formula & space group & theory & remark & bulk modulus [GPa] \\
\hline
In5GaSb5As & P3m1 & DFT-PBEsol & - & 45 \\
AlGaNi$_{2}$ & P4/mmm & PET-OMAD-S (machine-learned potential) & - & 155 \\
Be$_{3}$Cd$_{2}$STe$_{4}$ & R3m & PET-MAD-S 1.6+D3(BJ) (machine-learned potential) & - & 53 \\
Sc$_{2}$AsPSe$_{6}$Te$_{2}$ & P1 & DFT-PBEsol & - & 19 \\
SnCo$_{2}$La$_{2}$Si & P4mm & DFT-PBEsol & doubtful: it relaxed to a cell whose proportions differ from the given one's by over 8% & 68 \\
Mo$_{4}$TaCN$_{4}$ & P3m1 & DFT-PBEsol & - & 374 \\
Sn$_{2}$Hf$_{2}$O & P4/mmm & MACE-MPA-0 (machine-learned potential) & - & 101 \\
PtCa$_{4}$ & P2/m & PET-OMat-S (machine-learned potential) & - & 20 \\